DFT results

* bare Ir(111), Sn atom (bonded to Ir of the surface) of intact adsorbed SnCl4, coverage 0.98 per nm²: RPBE ΔSCF on r2SCAN+rVV10 geometries (remark: not checked against measurements; partly dissociated, with a bond stretched by over 18%; at best metastable, as a reacted form is lower) core-level Sn 3d5/2 binding-energy shift (relative to Sn bonded to 4 Cl in gaseous SnCl4, after adding the adsorbate-free surface's work function) -4.12 eV